AlLa4Mg3 in R-3m | r2SCAN | reflectance (450 nm): 59 % | reflectance (550 nm): 60 % | reflectance (633 nm): 60 % | reflectance (650 nm): 60 %
Mg3Ni in P42/mnm | r2SCAN | reflectance (450 nm): 66 % | reflectance (550 nm): 59 % | reflectance (633 nm): 57 % | reflectance (650 nm): 57 %